First-principles data

BEEF-vdW run on hexagonal dipalladium silicide [P-62m] finished: D(E) averaged from about 0.2 eV below to about 0.2 eV above E_F = 0.218 states/eV per atom
PET-MAD-S 1.6 (machine-learned potential) run on tetragonal TlInSeI6 [I-4] finished: mean atomic volume = 38.6 Å3/atom
DFT (r2SCAN) run on rhombohedral CdHgZn5Te7 [R3m] finished: unit cell dimension a = 4.407 Å, lattice parameter c = 75.99 Å, theoretical density = 5.975 g/cm^3, mean nearest-neighbour (NN) spacing = 2.671 Å
PET-OMat-S (machine-learned potential) run on tetragonal Ti2PdZn [I4/mmm] (remark: without LO-TO splitting) finished: ω_max(Γ) = 254 cm^-1
DFT (PBEsol) run on wurtzite gallium monophosphide, -1.5% equibiaxial strain in (11-20) finished: strain energy per atom = 5.793 meV atom⁻¹, mean in-plane normal stress in the tension-positive convention = -2.865 GPa
DFT (PBEsol) run on rhombohedral Cd2InN [R-3m] finished: E_form = 0.37 eV per atom
DFT (r2SCAN) run on BaPbS2 [Pm] finished: E_form = -1.56 eV per atom
r2SCAN0 run on bct elemental silicon [I4/mmm] finished: calculated electronic band gap = 1.47 eV [measured: Si (diamond structure, Fd-3m): band gap = 1.1 eV (0 K)]